At the r2SCAN level, TaVCu$_6$Zn$_4$ in I4/mmm (at 20 GPa) shows a lattice constant a of 3.623 Å, a c-axis length of 21.12 Å, a density of 10.48 g/cm³, a ⟨d$_{NN}$⟩ of 2.490 Å, a shortest Cu–neighbor distance in the first coordination shell of 2.474 Å and a maximum first-shell bond length around copper of 2.626 Å.
According to HSE06, MgZnSi$_2$Sb$_3$P in P1 has a ΔE$_{mix}$ vs. I$\bar{4}$ MgZnSi$_2$P$_4$ and I$\bar{4}$ MgZnSi$_2$Sb$_4$ of 26.14 meV/atom and a hole effective mass (harmonic mean over directions) of 0.200 m₀.
According to PBEsol, δ′-NbN in P6$_3$/mmc (remark: without LO-TO splitting) has a maximum zone-center phonon frequency (no LO-TO splitting) of 662 1/cm.
According to PBEsol+D3(BJ), Hg$_4$BrCl$_5$I$_2$ in Fmm2 (remark: doubtful: it includes the strain energy of another functional's geometry) has a ΔE$_{mix}$ vs. Pmm2 Hg$_2$Br$_3$I and Pmm2 Hg$_2$Cl$_3$I of 4.041 meV/atom.
According to r2SCAN+rVV10, Te$_2$AsPI$_2$ in Pm (remark: doubtful: it includes the strain energy of another functional's geometry) has a ΔE$_{mix}$ vs. P3m1 TeAsI and P3m1 TePI of -0.64 meV/atom.
At the HSE06+D3(BJ) level, LaBiO$_2$I$_2$ in P4mm shows a lowest zone-centre optic mode frequency (negative when imaginary) of 39.37 1/cm.
According to r2SCAN, Mg2HfO4 in C2/m (-0.75% biaxial strain in the (100) plane) has an ε$_s$ of 12.6.
According to r2SCAN, LaAuAs in P6$_3$/mmc has a mean atomic volume of 23.9 Å³/atom.
According to r2SCAN, ZrTi$_2$S$_5$Se in Cm (remark: doubtful: it includes the strain energy of another functional's geometry) has an enthalpy of formation of -1.56 eV/atom.
At the r2SCAN+rVV10 level, ZnTa$_2$O$_6$ in Imm2 (remark: doubtful) shows a hole effective mass (harmonic mean over directions) of 1.584 m₀.
At the PBEsol level, WMoGe$_2$Si$_2$ in Cm shows a mean atomic volume of 14.1 Å³/atom.
At the HISS+SOC level, In$_3$AlP$_2$Sb$_2$ in Pmm2 shows a calculated electronic band gap of 1.02 eV.
According to rev-vdW-DF2, Ti$_2$Ru in I4/mmm (remark: doubtful: it includes the strain energy of another functional's geometry) has an enthalpy of formation of -0.53 eV/atom.
According to r2SCAN+SOC, ordered Sr$_{0.5}$Ca$_{0.5}$Cl$_2$ in Cmmm has an electron effective mass of 0.58 m₀.
At the r2SCAN level, ZrSc$_3$Mo$_6$Cr$_2$ in R3m (remark: without LO-TO splitting) shows a maximum zone-center phonon frequency (no LO-TO splitting) of 311 1/cm.
According to optPBE-vdW, RbNaHgF$_6$ in P312 (remark: doubtful: a missing or small moment may come from starting with too little spin, or none) has an average DOS within approximately ±0.2 eV of the Fermi level of 1.218 states/eV per atom.